Rb2PN5 (Fmmm, orthorhombic)
functional: r2SCAN meta-GGA
electron effective mass: 1.08 electron masses

B4 MgSe
functional: DFT-LDA
calculated band gap: 2.34 eV
experimental value: MgSe (zinc blende, F-43m): band gap 4.05 eV (300 K)

Rh2PdAuNi4Ge4 (I4mm, tetragonal), +0.8% (001) biaxial strain
functional: DFT (PBEsol)
density of states within about 0.4 eV of the Fermi level: 0.326 states/eV per atom
energy relative to the unstrained cell: 1.431 meV/atom
mean in-plane stress, positive in tension: 2.100 GPa

Li6AsO5I (F-43m)
functional: DD-r²SCANH
calculated smallest direct gap: 7.150 eV

AlB2N3 (Cmc21, orthorhombic), +1% (001) biaxial strain
functional: r2SCAN meta-GGA
energy relative to the unstrained cell: 3.066 meV/atom
mean in-plane stress, positive in tension: 7.193 GPa

2H-VS2 (P63/mmc, hexagonal)
functional: r²SCAN+D3(BJ)
lattice constant a: 3.168 Å
lattice constant c: 12.06 Å
density: 3.648 g/cm³
mean distance to the nearest neighbour: 2.351 Å

CdNi2Ga (P4/mmm)
functional: r2SCAN meta-GGA
resistivity from phonons at 300 K (in the basal plane): 8.954 μΩ cm
resistivity from phonons at 300 K (along c): 8.029 μΩ cm
electron-phonon coupling constant λ: 0.287
electrons' mean free path at 300 K: 11.51 nm

SrAu2Te2 (P-3m1, trigonal)
functional: rev-vdW-DF2
volume: 29.8 Å³ per atom

Al5AsSb4 (I-4), at 1.5 GPa
functional: PET-OMat-S+D3(BJ) (machine-learned potential)
volume: 27.0 Å³ per atom

HfPbGe2O8 (Cmmm, orthorhombic), with the lattice vectors of HfSnGe2O8
functional: vdW-DF3-opt2
calculated band gap: 1.26 eV

TaIr2Cu (I4/mmm, tetragonal), +0.8% (001) biaxial strain
functional: HSE06 hybrid DFT
lowest optical phonon at the zone centre (negative if imaginary): 137.3 cm⁻¹

SnGe4O9 (C2, monoclinic)
functional: r2SCAN meta-GGA
volume: 12.8 Å³ per atom

AsPO2F6 (P-1, triclinic)
functional: SevenNet-l3i5+D3(BJ) (machine-learned potential)
volume: 13.5 Å³ per atom

Pt2CuGa (P4/mmm, tetragonal), with the lattice vectors of Pt2CuAl
functional: HSE06 hybrid DFT
density of states within about 0.2 eV of the Fermi level: 0.169 states/eV per atom
mean Fermi velocity: 7.714 10⁵ m/s

Na2PtO2 (P-3m1), on the lattice of Na2NiO2
functional: r2SCAN meta-GGA
density of states within about 0.2 eV of the Fermi level: 0.892 states/eV per atom

Mg2PbO4 (Fd-3m, cubic)
functional: SevenNet-0 (machine-learned potential)
volume: 12.5 Å³ per atom

Sc2MnNi2Sn (P-3m1, trigonal)
functional: DFT-LDA
density of states within about 0.2 eV of the Fermi level: 1.135 states/eV per atom
spin polarisation near the Fermi level: -50.56 %
largest spin moment on one atom: 3.066 μB

Nb6WZn (I4/mmm, tetragonal)
functional: DFT-LDA
density of states within about 0.2 eV of the Fermi level: 1.103 states/eV per atom

BaCuGaGe2 (I-4m2, tetragonal)
functional: rev-vdW-DF2
density of states within about 0.2 eV of the Fermi level: 0.290 states/eV per atom

rhombohedral Ni3C, uniaxial strain ∥ [11-20]: -1%
functional: r2SCAN meta-GGA
remark: without LO-TO splitting
highest zone-center phonon: 691 cm⁻¹

TiTaNi2Al4 (Pmm2, orthorhombic), uniaxial strain ∥ [001]: -1%
functional: EAM (force field)
remark: doubtful: it relaxed to a cell whose proportions differ from the given one's by over 8%
volume: 15.5 Å³ per atom

ordered ReAs1.5P2.5 (P1, triclinic)
functional: GAM
formation energy: 0.10 eV per atom

BaPt3P (P4mm, tetragonal), with the lattice vectors of SrPt3P
functional: HSE06 hybrid DFT
calculated band gap: 0.00 eV

Mn3Pt (P63/mmc, hexagonal), with the lattice vectors of Mn3Pb
functional: DFT (PBEsol)
remark: doubtful: the cells may be in different spin or electronic states, so their differences needn't come from the stated change; without LO-TO splitting
highest zone-center phonon: 293 cm⁻¹